DFT results

N vacancy close to the interface between SiO2 and the underlying Si3N4, 6.2 Å into the amorphous Si3N4 from interface 2, at a site bonded to 3 Si | TASK (remark: one site in one model; a nearby site is lower; a lower state of another sort isn't counted; the same calculation in HSE06 missed its lab check) | (+1/0) charge transition level above the a-Si3N4 VBM 1.13 eV